With r²SCAN, we obtain for a RhCo4(10-11) slab (R-3m, No. 166) (thickness t = 4.4 Å) an average nearest-neighbor distance of 2.399 Å, a z_max − z_min of the slab's atomic positions of 3.593 Å and a minimum distance between any two atoms of 2.347 Å.